Compound & Symmetry & System & Theory & Remark & Result & experiment \\
\hline
Zr$_{3}$C$_{2}$S & P6$_{3}$/mmc, No. 194 & - & revTPSS & doubtful: it includes the strain energy of another functional's geometry & ΔH$_{f}$ -1.38 eV per atom & - \\
TiAs$_{2}$S$_{6}$ & R3, No. 146 & +1.5% equibiaxial strain in (0001) & rVV10 & - & lowest zone-center optical phonon frequency (negative if imaginary) 85.56 cm-1 & - \\
GeO$_{2}$ & P2$_{1}$/c, No. 14 & lattice parameters set to TiO$_{2}$ values & LDA+U & - & calculated direct band gap 1.083 eV & unstrained GeO2 (rutile, P42/mnm): band gap 4.6 eV \\
InSiO$_{3}$ & P$\bar{3}$1m, No. 162 & - & PBE0-1/3 & - & calculated VBM–CBM gap 4.87 eV & - \\